We ran harmonic transition-state theory on optB88-vdW//rev-vdW-DF2 on *(CH3)3CNH2 → *CH3C(CH2)(CH3)NH2 + *H on NH*-precovered Rh(111), 7.9 NH* nm⁻² (1.01 nm² of surface per periodic cell) (remark: the same calculation in rev-vdW-DF2 missed its lab check on clean surfaces' barriers; the layer rearranges into a higher form than its reference, and a lower one may exist; may be too fast, as any rise to the separated fragments isn't counted) and found that its log10 of the forward rate constant in s⁻¹ at 200 °C is -6.1, its log10 of the forward rate constant in s⁻¹ at 300 °C is -3.1, its log10 of the forward rate constant in s⁻¹ at 400 °C is -0.9 and its log10 of the reactive sticking coefficient at 300 °C, neglecting site blocking by the layer is -14.3.
We ran harmonic transition-state theory on r2SCAN+rVV10//rev-vdW-DF2 on the reaction CH3C(CH2)CH2* + O* → tmm* + OH* on Mo(111) (tmm: trimethylenemethane) (remark: the same calculation in rev-vdW-DF2 missed its lab check on barriers) and found that its log10 of the forward rate coefficient in s⁻¹ per surface site at 200 °C, for unit coverages of the reactants is 5.4, its log10 of the forward rate coefficient in s⁻¹ per surface site at 300 °C, for unit coverages of the reactants is 6.6, its log10 of the forward rate coefficient in s⁻¹ per surface site at 400 °C, for unit coverages of the reactants is 7.5 and its log₁₀(k_−1/s⁻¹), reverse step, per site with θ = 1 for each reacting adsorbate, T = 300 °C is 7.6.
We ran harmonic transition-state theory on rev-vdW-DF2 on the H-transfer step from adsorbed HCHO to the Ru(10-15) surface, HCHO* → HCO* + H* (remark: this method missed its lab check on barriers) and found that its log10 of the forward rate constant in s⁻¹ at 200 °C is 11.8, its log10 of the forward rate constant in s⁻¹ at 300 °C is 12.0, its log10 of the forward rate constant in s⁻¹ at 400 °C is 12.2, its log₁₀(k_−1/s⁻¹), reverse step, per site with θ = 1 for each reacting adsorbate, T = 300 °C is 6.5 and its log10 of the reactive uptake coefficient per gas-surface collision at T = 300 °C is 0.0.
We ran harmonic transition-state theory on r2SCAN+rVV10//rev-vdW-DF2 on CH3OH(ads) → CH2OH(ads) + H(ads) on RhAl(110) with mixed Al/Rh termination (remark: the same calculation in rev-vdW-DF2 missed its lab check on barriers) and found that its log10 of the forward rate constant in s⁻¹ at 200 °C is 4.3, its log10 of the forward rate constant in s⁻¹ at 300 °C is 5.6, its log10 of the forward rate constant in s⁻¹ at 400 °C is 6.5, its log₁₀(k_−1/s⁻¹), reverse step, per site with θ = 1 for each reacting adsorbate, T = 300 °C is 4.8 and its log10 of the reactive uptake coefficient per gas-surface collision at T = 300 °C is -4.0.
When CNH(ads) → CN(ads) + H(ads) on NiAl(110) with mixed Al/Ni termination is calculated with harmonic transition-state theory on optB88-vdW//rev-vdW-DF2 (remark: the same calculation in rev-vdW-DF2 missed its lab check on barriers), the log10 of the forward rate constant in s⁻¹ at 200 °C is 4.7, the log10 of the forward rate constant in s⁻¹ at 300 °C is 6.2, the log10 of the forward rate constant in s⁻¹ at 400 °C is 7.3 and the log₁₀(k_−1/s⁻¹), reverse step, per site with θ = 1 for each reacting adsorbate, T = 300 °C is 3.9.
We ran harmonic transition-state theory on optB88-vdW//rev-vdW-DF2 on the reaction [CH3][N]1[SiH]2[N]([CH3])[C]12[CH3]* → cyclo[C(CH3)N(CH3)SiHN(CH3)]* on Ir(111) (remark: the same calculation in rev-vdW-DF2 missed its lab check on barriers; a pose with a barely broken bond is lower; it probably has a faster way to split; further bonds break past the saddle) and found that its log10 of the forward rate constant in s⁻¹ at 200 °C is 8.5, its log10 of the forward rate constant in s⁻¹ at 300 °C is 9.3 and its log10 of the forward rate constant in s⁻¹ at 400 °C is 9.8.
When the reaction TiBr4* + Si* → TiBr3* + SiBr* on Si-terminated C49-TiSi2(021) (axes a < c < b) is calculated with harmonic transition-state theory on rev-vdW-DF2 (remark: this method missed its lab check on barriers; the path may rise further; only an estimate, as no saddle converged), the log10 of the forward rate coefficient in s⁻¹ per surface site at 200 °C, for unit coverages of the reactants is 10.3, the log10 of the forward rate coefficient in s⁻¹ per surface site at 300 °C, for unit coverages of the reactants is 10.6 and the log10 of the forward rate coefficient in s⁻¹ per surface site at 400 °C, for unit coverages of the reactants is 10.8.
We ran harmonic transition-state theory on rev-vdW-DF2 on HCN(ads) → CN(ads) + H(ads) on CoAl(110) with mixed Al/Co termination (remark: this method missed its lab check on barriers) and found that its log10 of the forward rate constant in s⁻¹ at 200 °C is 4.6, its log10 of the forward rate constant in s⁻¹ at 300 °C is 6.2, its log10 of the forward rate constant in s⁻¹ at 400 °C is 7.4, its log₁₀(k_−1/s⁻¹), reverse step, per site with θ = 1 for each reacting adsorbate, T = 300 °C is 4.3 and its log10 of the reactive uptake coefficient per gas-surface collision at T = 300 °C is 0.0.
We ran harmonic transition-state theory on RPBE//rev-vdW-DF2 on the reaction Ti(NH)Cl3* → Ti(HCl)NCl2* on N/Ti-terminated TiN(100) and found that its log10 of the forward rate constant in s⁻¹ at 200 °C is -8.7, its log10 of the forward rate constant in s⁻¹ at 300 °C is -4.7 and its log10 of the forward rate constant in s⁻¹ at 400 °C is -1.9.
We ran harmonic transition-state theory on RPBE//rev-vdW-DF2 on TiI4* ⟶ TiI3* + I* at the Al-terminated (110) facet of γ-phase TiAl (remark: may include the slab's own magnetism; an adsorbed state has a lower form, perhaps behind a barrier; DFT didn't follow the whole path) and found that its log10 of the forward rate constant in s⁻¹ at 200 °C is 9.6, its log10 of the forward rate constant in s⁻¹ at 300 °C is 10.0 and its log10 of the forward rate constant in s⁻¹ at 400 °C is 10.3.
We ran harmonic transition-state theory on optB88-vdW//rev-vdW-DF2 on the surface reaction SiHCH2CHCH2_ads → CH2CHCH2_ads + SiH_ads on CoSi2(111), Si termination (remark: the same calculation in rev-vdW-DF2 missed its lab check on barriers) and found that its log10 of the forward rate constant in s⁻¹ at 200 °C is 5.5, its log10 of the forward rate constant in s⁻¹ at 300 °C is 7.0, its log10 of the forward rate constant in s⁻¹ at 400 °C is 8.1 and its log₁₀(k_−1/s⁻¹), reverse step, per site with θ = 1 for each reacting adsorbate, T = 300 °C is 7.9.
When the dissociation of adsorbed H2O into adsorbed OH and H on Mo/N-terminated β-Mo2N(001) is calculated with harmonic transition-state theory on rev-vdW-DF2 (remark: this method missed its lab check on barriers), the log10 of the forward rate constant in s⁻¹ at 200 °C is 8.8, the log10 of the forward rate constant in s⁻¹ at 300 °C is 9.4, the log10 of the forward rate constant in s⁻¹ at 400 °C is 9.9, the log₁₀(k_−1/s⁻¹), reverse step, per site with θ = 1 for each reacting adsorbate, T = 300 °C is 3.1 and the log10 of the reactive uptake coefficient per gas-surface collision at T = 300 °C is -0.1.
When the reaction Al(N(CH3)2)2* → Al(N(CH3)2)* + N(CH3)2* on Al-terminated θ-CuAl2(001) is calculated with harmonic transition-state theory on optB88-vdW//rev-vdW-DF2 (remark: the same calculation in rev-vdW-DF2 missed its lab check on barriers; the surface itself rearranges), the log10 of the forward rate constant in s⁻¹ at 200 °C is 5.3, the log10 of the forward rate constant in s⁻¹ at 300 °C is 6.7, the log10 of the forward rate constant in s⁻¹ at 400 °C is 7.7 and the log₁₀(k_−1/s⁻¹), reverse step, per site with θ = 1 for each reacting adsorbate, T = 300 °C is 9.5.
When the surface step (CH3)3CNH2* + O* → CH3C(CH2)(CH3)NH2* + OH* on the (110) face of tungsten is calculated with harmonic transition-state theory on r2SCAN+rVV10//rev-vdW-DF2 (remark: the same calculation in rev-vdW-DF2 missed its lab check on barriers), the log10 of the forward rate coefficient in s⁻¹ per surface site at 200 °C, for unit coverages of the reactants is -2.3, the log10 of the forward rate coefficient in s⁻¹ per surface site at 300 °C, for unit coverages of the reactants is 0.2, the log10 of the forward rate coefficient in s⁻¹ per surface site at 400 °C, for unit coverages of the reactants is 1.9 and the log₁₀(k_−1/s⁻¹), reverse step, per site with θ = 1 for each reacting adsorbate, T = 300 °C is 5.9.